Computed values

| compound | space group | functional | unscreened plasma frequency [eV] | rms band velocity at the Fermi level [×10⁵ m/s] | ρλ [×10⁻¹⁶ Ω m²] | smallest principal plasma frequency [eV] | Drude plasma energy (maximum over directions) [eV] | ρλ along the most favorable axis [×10⁻¹⁶ Ω m²] |
|---|---|---|---|---|---|---|---|---|
| C14 Laves phase Ni3Mo2Si | - | r²SCAN | 2.07 | 1.59 | 20.2 | 1.97 | 2.12 | 19.3 |
| Ga2ZnNi3 | P4/mmm, #123 | r²SCAN | 6.56 | 6.53 | 7.66 | 6.55 | 6.58 | 7.46 |
| Y3Cu4Zn2 | Amm2 | r²SCAN | 4.10 | 4.19 | 13.3 | 3.03 | 5.54 | 7.52 |
| CrW4Nb3 | P4/mmm, #123 | r²SCAN | 6.83 | 7.87 | 8.85 | 5.76 | 7.30 | 7.80 |